- C₇H₁₆AgB₁₁N₄ in P1̄, #2: r2SCAN+rVV10 energy of formation 0.0 eV/atom
- Sr2ZnO3 in Immm: r2SCAN meta-GGA hole mass (along b) 0.91 m_e, hole mass (along c) 5.9 m_e, hole mass (along a) 13 m_e
- Y₃AgIn₂ in P4/mmm, #123: r2SCAN meta-GGA resistivity times mean free path along worst axis 21.6 ×10⁻¹⁶ Ω m²
- Ta2WTe6 in C2/m: r2SCAN+rVV10 energy of formation -0.3 eV/atom
- HfTiMoRh in P4mm, #99: r2SCAN meta-GGA energy of formation -0.5 eV/atom
- Mg₄Ag₂Au₃ in C2/m, #12: r2SCAN meta-GGA volume 18 Å³/atom
- Ba₁₂Rh₅Ag in C2/m, #12: r2SCAN+rVV10 plasma frequency 2.28 eV, rms Fermi velocity 3.41 ×10⁵ m/s, resistivity times mean free path 34.1 ×10⁻¹⁶ Ω m², lowest plasma frequency 2.10 eV, highest plasma frequency 2.56 eV, resistivity times mean free path along best axis 27.3 ×10⁻¹⁶ Ω m²
- Pd₄AgAu₃ in P2/m, #10: r2SCAN meta-GGA resistivity times mean free path along worst axis 14.4 ×10⁻¹⁶ Ω m²
- TbPd₂Ge₂ in I4/mmm, #139: r2SCAN meta-GGA reflectance (450 nm) 39 %, reflectance (550 nm) 44 %, reflectance (633 nm) 56 %, reflectance (650 nm) 57 %
- La₄Sb₂PSe in P2/m, #10: r2SCAN+rVV10 plasma frequency 3.15 eV, rms Fermi velocity 6.45 ×10⁵ m/s, resistivity times mean free path 32.1 ×10⁻¹⁶ Ω m², lowest plasma frequency 3.10 eV, highest plasma frequency 3.19 eV, resistivity times mean free path along best axis 31.4 ×10⁻¹⁶ Ω m²
- 3R-ZrCl₂: r2SCAN+rVV10 mean Bader charge (Zr) 1.44 e, mean Bader charge (Cl) -0.72 e
- C₃H₁₄FGe₂InN₂O₇ in P1̄, #2: r2SCAN+rVV10 bulk over shear modulus 1.96, longitudinal sound speed 4.12 km/s, transverse sound speed 2.27 km/s, mean sound speed 2.53 km/s, Debye temperature 359 K, minimum lattice thermal conductivity 1.1 W/(m K)
- K6Si2O7 in P21/c: r2SCAN meta-GGA electron mass (at 18° from the normal to the bc plane) 0.48 m_e, electron mass (at 18° from c) 0.50 m_e, electron mass (along b) 0.52 m_e
- Y₄S₃ in R3̄m, #166: r2SCAN+rVV10 interband ε2 (3 eV) 2.7, interband ε2 (5 eV) 3.3
- LaNi₂Si in P6₃/mmc, #194: r2SCAN meta-GGA states at the Fermi level 0.58 per eV per atom
- AgAu14Sn in P4/mmm: r2SCAN meta-GGA energy of formation 0.0 eV/atom
- C₁₄H₂₀O₈ in C2, #5: r2SCAN+rVV10 mean electron mass 12.00 m_e
- Zn₅In in P4/mmm, #123: r2SCAN meta-GGA interband ε2 (0.5 eV) 129, interband ε2 (0.75 eV) 99, interband ε2 (1 eV) 33, interband ε2 (1.25 eV) 17, interband ε2 (1.5 eV) 11, interband ε2 (2 eV) 19
- NaU(SO₄)₂·H₂O in P3₂21, #154: r2SCAN+U magnetisation 0.19 T
- BaLa2CrO5 in Immm: r2SCAN+U mean Bader charge (Ba) 1.56 e, mean Bader charge (La) 2.03 e, mean Bader charge (Cr) 1.44 e, mean Bader charge (O) -1.41 e
- Cr3AlC2 in P63/mmc: r2SCAN meta-GGA interband ε2 (0.5 eV) 73, interband ε2 (0.75 eV) 42, interband ε2 (1 eV) 27, interband ε2 (1.25 eV) 29, interband ε2 (1.5 eV) 23, interband ε2 (2 eV) 16
- AuIrS₂ in P6₃/mmc, #194: r2SCAN meta-GGA bulk over shear modulus 3.21, longitudinal sound speed 4.33 km/s, transverse sound speed 2.03 km/s, mean sound speed 2.29 km/s, Debye temperature 254 K, minimum lattice thermal conductivity 0.65 W/(m K)
- KLiNpBr5 in C2/c: r2SCAN+U band centre from the valence band top (filled shells, Br 4p) -2.39 eV
- UHSe in P6̄m2, #187: r2SCAN meta-GGA band centre from the Fermi level (filled shells, Se 4p) -4.04 eV